{"compound": "the second transition state in the aqueous cleavage of the Si-O bond of Si(CH2CH2CF3)(OH)2-OSiH3 (a cluster model of a low-k film or a silane's monolayer) by water (helped by H3PO4)", "system": "3 further explicit waters, etchant at 1 mol/L, associative path; at this point: H transfer", "method": "B3LYP-D4/C-PCM", "Si–O_LG distance (LG: leaving group) [Å]": 1.805, "unsigned wavenumber of the imaginary mode [1/cm]": 422}
{"compound": "first intermediate on the H3O⁺ acid-hydrolysis route for aqueous cleavage of the Si–O bond of Si(OSiH3)(OH)2–OSiH3 (cluster model of SiO2)", "system": "4 further explicit waters, etchant at 1 mol/L, associative path; at this point: adduct", "method": "B3LYP-D4/C-PCM", "Si–O_LG distance (LG: leaving group) [Å]": 1.699}
{"compound": "the second intermediate in the aqueous cleavage of the Si-O bond of Si(OH)3-OC2H5 (a cluster model of deposited SiO2) by water", "system": "3 further explicit waters, in pure water, associative path; at this point: adduct", "method": "B3LYP-D4/C-PCM", "Si–O_LG distance (LG: leaving group) [Å]": 1.771}
{"compound": "first transition state in the aqueous cleavage of the Si-O bond of Si(CH3)2(OH)-OSi(OH)3 (a cluster model of a low-k organosilicate) by OH⁻ with N(CH3)4⁺", "system": "3 further explicit waters, etchant at 1 mol/L, its parts already together, associative path; at this point: Si-O forms and H transfer", "method": "B3LYP-D4/C-PCM", "Si–O_LG distance (LG: leaving group) [Å]": 1.677, "unsigned wavenumber of the imaginary mode [1/cm]": 148, "silicon–oxygen separation along the forming bond [Å]": 2.296, "entering group–reaction centre–leaving group angle [deg]": 81}
{"compound": "intermediate 3 for the HF-mediated scission of the Si–O bond in SiF3–OSiH3 (model cluster for SiO2) in water", "system": "6 further explicit waters, etchant at 1 mol/L, associative path; at this point: adduct", "method": "B3LYP-D4/C-PCM", "Si–O_LG distance (LG: leaving group) [Å]": 1.879}
{"compound": "the first transition state in the aqueous cleavage of the Si-O bond of SiF3-OSi(OH)3 (a cluster model of SiO2) by F⁻", "system": "4 further explicit waters, etchant at 1 mol/L, associative path; at this point: Si-F forms", "method": "B3LYP-D4/C-PCM", "Si–O_LG distance (LG: leaving group) [Å]": 1.577, "unsigned wavenumber of the imaginary mode [1/cm]": 48, "silicon–fluorine separation along the forming bond [Å]": 2.693, "entering group–reaction centre–leaving group angle [deg]": 79}
{"compound": "the first transition state in the aqueous cleavage of the Si-O bond of Si(OSiH3)3-OSiH3 (a cluster model of SiO2) by HF with HCl", "system": "3 further explicit waters, etchant at 1 mol/L, its parts already together, associative path; at this point: Si-F forms and 2 H transfers", "method": "B3LYP-D4/C-PCM", "Si–O_LG distance (LG: leaving group) [Å]": 1.718, "unsigned wavenumber of the imaginary mode [1/cm]": 182, "silicon–fluorine separation along the forming bond [Å]": 2.118, "entering group–reaction centre–leaving group angle [deg]": 179}